Computed values

ordered Cd0.8Hg0.2Te in #82 by PBEsol => length of lattice vector a 10.27 Å, c 6.492 Å, ρ_calc 6.252 g/cm³, avg. NN distance rNN 2.810 Å, shortest bond length from Cd to its first coordination sphere 2.809 Å, longest Cd–X distance (X = first-shell neighbor) 2.810 Å
MgZnPI in P3m1, at 4 GPa by PBEsol => length of lattice vector a 4.173 Å, c 6.600 Å, ρ_calc 4.131 g/cm³, avg. NN distance rNN 2.399 Å, shortest bond length from Zn to its first coordination sphere 2.208 Å, longest Zn–X distance (X = first-shell neighbor) 2.208 Å
Mn3NiN in P4/mmm, +0.5% uniaxial strain along [110] by PBEsol => length of lattice vector a 3.697 Å, c 3.725 Å, ρ_calc 7.748 g/cm³, avg. NN distance rNN 2.003 Å, shortest bond length from N to its first coordination sphere 1.848 Å, longest N–X distance (X = first-shell neighbor) 1.862 Å
NaBiS2 in I41/amd, -1% biaxial strain in the (001) plane by PBEsol => length of lattice vector a 5.565 Å, c 11.66 Å, ρ_calc 5.444 g/cm³, avg. NN distance rNN 2.785 Å, shortest bond length from Bi to its first coordination sphere 2.785 Å, longest Bi–X distance (X = first-shell neighbor) 2.798 Å